DFT results

mBEEF predicts that W3NbC4 (tungsten niobium carbide) [Cmm2, no. 35] has a DOS near E_F (about ±0.2 eV) of 0.359 states/eV per atom.
r²SCAN predicts that CPbV2 [P63/mmc, no. 194] (using the V2CSn cell parameters) has a DOS near E_F (about ±0.2 eV) of 0.591 states/eV per atom.
OFR2 predicts that CaZnSn intermetallic [P63mc, no. 186] (under an applied pressure of 0.5 GPa) has a DOS near E_F (about ±0.2 eV) of 0.096 states/eV per atom.
r²SCAN predicts that ZrSn6 [Fm-3m] (on the lattice of ZrIn6) (remark: doubtful: the k-mesh, or the interpolation on it, may be too coarse) has a DOS near E_F (about ±0.2 eV) of 0.624 states/eV per atom.